tetragonal ScNi15Al4 (P4/mmm); r2SCAN meta-GGA; Sc 3d orbital occupancy per atom 2.1; occupied Sc 3d band center relative to the Fermi level -2.60 eV; Ni 3d orbital occupancy per atom 8.9; occupied Ni 3d band center relative to the Fermi level -2.04 eV; Al 3p orbital occupancy per atom 2.4; occupied Al 3p band center relative to the Fermi level -4.34 eV
monoclinic C13H15Cl4NO4 (P2_1); r2SCAN+rVV10; N 2p orbital occupancy per atom 4.0; occupied N 2p band center relative to the valence band maximum -6.75 eV; Cl 3p orbital occupancy per atom 5.0; occupied Cl 3p band center relative to the valence band maximum -3.07 eV
orthorhombic V11Rh (Immm); r2SCAN meta-GGA; V 3d orbital occupancy per atom 4.0; occupied V 3d band center relative to the Fermi level -1.40 eV; Rh 4d orbital occupancy per atom 8.2; occupied Rh 4d band center relative to the Fermi level -3.64 eV
triclinic ErMoO4Br (P-1); r2SCAN meta-GGA; Br 4p orbital occupancy per atom 5.4; occupied Br 4p band center relative to the valence band maximum -1.31 eV
TiIrPtZn (F-43m); r2SCAN meta-GGA; Ti 3d orbital occupancy per atom 2.8; occupied Ti 3d band center relative to the Fermi level -3.27 eV; Ir 5d orbital occupancy per atom 8.2; occupied Ir 5d band center relative to the Fermi level -3.33 eV; Pt 5d orbital occupancy per atom 9.0; occupied Pt 5d band center relative to the Fermi level -4.31 eV
trigonal Sc2PtGa3 (P3m1); r2SCAN meta-GGA; Ga 4p orbital occupancy per atom 2.4; occupied Ga 4p band center relative to the Fermi level -3.03 eV
tetragonal TiPt5Ga (P4/mmm); r2SCAN meta-GGA; Ti 3d orbital occupancy per atom 2.7; occupied Ti 3d band center relative to the Fermi level -2.93 eV; Pt 5d orbital occupancy per atom 9.0; occupied Pt 5d band center relative to the Fermi level -3.41 eV; Ga 4s orbital occupancy per atom 1.2; occupied Ga 4s band center relative to the Fermi level -7.37 eV
tetragonal Ca2SbAs2 (P4/mbm); r2SCAN+rVV10; Sb 5s orbital occupancy per atom 1.8; occupied Sb 5s band center relative to the Fermi level -8.86 eV; Sb 5p orbital occupancy per atom 3.3; occupied Sb 5p band center relative to the Fermi level -2.91 eV; As 4s orbital occupancy per atom 1.8; occupied As 4s band center relative to the Fermi level -10.17 eV